Ta₃Al₂C(100)/SnO₂(100), coincidence cell 2 / r2SCAN+rVV10 with HSE06 band edges (remark: this method failed a lab check: a barrier's change between two metals on one substrate) / n-type barrier height -0.377 eV / p-type barrier height 3.23 eV
Y₃Ge₅ contact to AlGaAs₂(001) / r2SCAN with HSE06 band edges (remark: this method failed a lab check: a barrier's change between two contacts on one III–V crystal; this method failed a lab check: a barrier's change between two nitrides or other such compounds on Si or Ge) / n-type barrier height 0.543 eV / p-type barrier height 1.20 eV
Fd-3m ScNi2(100) on Pna21 ZnSiN2(100) / r2SCAN+rVV10 with HSE06 band edges (remark: this method failed a lab check: a barrier's change between two metals on one substrate) / n-type barrier height 2.25 eV / p-type barrier height 2.63 eV
ZrC contact to BAs(001) / r2SCAN with HSE06 band edges (remark: this method failed a lab check: a barrier's change between two contacts on one III–V crystal; this method failed a lab check: a barrier's change between two nitrides or other such compounds on Si or Ge) / n-type barrier height 0.903 eV / p-type barrier height 0.858 eV
Ti₃SiC₂ contact to BP(110) / r2SCAN with HSE06 band edges (remark: this method failed a lab check: a barrier's change between two contacts on one III–V crystal; this method failed a lab check: a barrier's change between two nitrides or other such compounds on Si or Ge) / n-type barrier height 1.20 eV / p-type barrier height 0.744 eV
Zr5Si3 on BAs(110) / r2SCAN with HSE06 band edges (remark: this method failed a lab check: a barrier's change between two contacts on one III–V crystal; this method failed a lab check: a barrier's change between two nitrides or other such compounds on Si or Ge) / n-type barrier height 1.27 eV / p-type barrier height 0.486 eV
Zr5Ge3 on Si(001) / r2SCAN with HSE06 band edges / n-type barrier height 0.370 eV / p-type barrier height 0.749 eV
I4/m Nb5Se4(100) on Fm-3m NaCl(100), fit 3 / r2SCAN+rVV10 with HSE06 band edges (remark: this method failed a lab check: a barrier's change between two metals on one substrate) / n-type barrier height 2.51 eV / p-type barrier height 4.18 eV
monoclinic MoO₂(010)/GaS(0001) / r2SCAN+rVV10 with HSE06 band edges (remark: this method failed a lab check: a barrier's change between two metals on one substrate) / n-type barrier height 2.12 eV / p-type barrier height 0.155 eV
HoTl(110)/LiCl(100) / r2SCAN+rVV10 with HSE06 band edges (remark: this method failed a lab check: a barrier's change between two metals on one substrate; 4f levels left out) / n-type barrier height 2.71 eV / p-type barrier height 5.18 eV
P-3m1 SiTe2(01-11) on Pnma GdAlO3(100) / r2SCAN+rVV10 with HSE06 band edges (remark: this method failed a lab check: a barrier's change between two metals on one substrate; 4f levels left out) / n-type barrier height 3.67 eV / p-type barrier height 3.16 eV
Zr₃Si₂ contact to Ge(110) / r2SCAN with HSE06 band edges / n-type barrier height 0.575 eV / p-type barrier height 0.0777 eV
TaAs(101)/hexagonal GaN(101̄0), coincidence cell 2 / r2SCAN+rVV10 with HSE06 band edges (remark: this method failed a lab check: a barrier's change between two metals on one substrate) / n-type barrier height 0.942 eV / p-type barrier height 2.26 eV
1L-Sb₂Te₃/Sb(0001) interface / r2SCAN+rVV10 with HSE06 band edges (remark: this method failed a lab check: a barrier's change between two contacts, against spectra) / n-type barrier height -0.240 eV / p-type barrier height 0.974 eV
P63/mmc Cd(0001) on Fm-3m CdF2(111) / r2SCAN+rVV10 with HSE06 band edges (remark: this method failed a lab check: a barrier's change between two metals on one substrate) / n-type barrier height 0.226 eV / p-type barrier height 5.00 eV
Ti₂AlN(101̄0)/AlSb(110) / r2SCAN+rVV10 with HSE06 band edges (remark: this method failed a lab check: a barrier's change between two metals on one substrate) / n-type barrier height 1.00 eV / p-type barrier height 0.551 eV